Calculated properties

- monoclinic zirconia, Se at the O position (SeO), charge +1, spin 1/2, on the O site with 3 Zr at a mean 2.09 Å, about C1 symmetry, nucleus: Zr with 6 O at 2.03 to 2.25 Å and 1 Se at 2.95 Å, 2.95 Å from the atom with the most spin: r2SCAN on HSE06 geometries (remark: this charge is never the stable one; the isotropic part is numerically unsure by about 3 MHz; the isotropic part lacks core polarization; in a test radical the isotropic part was over 25% off the all-electron value) isotropic ⁹¹Zr hyperfine coupling a -5.38 MHz
- HfZrO4 (HZO) (Pc), Ga at the Hf position adjacent to Si at the Hf position (GaHf–SiHf), polar orthorhombic phase, Hf and Zr in alternate (001) planes, charge 0, spin 1/2, about C1 symmetry, nucleus: Zr with 7 O at 2.01 to 2.39 Å, 2.39 Å from the atom with the most spin: HSE (remark: a lower, rearranged state exists; the isotropic part is numerically unsure by about 3 MHz; the isotropic part lacks core polarization) isotropic ⁹¹Zr hyperfine coupling a 3.53 MHz